Computed values

Calculations on gaseous As(SiMe3)Cl2⁺ (doublet, cation of: dichloro(trimethylsilyl)arsine) with ωB97X-D3(BJ) yield a d(As–Si) of 2.544 Å, a center-to-ligand As-Cl separation of 2.102 Å, a θ_Cl-As-Cl of 103 degrees, a minimum Cl-As-Si angle of 105 degrees and a largest ∠Cl–As–Si of 106 degrees.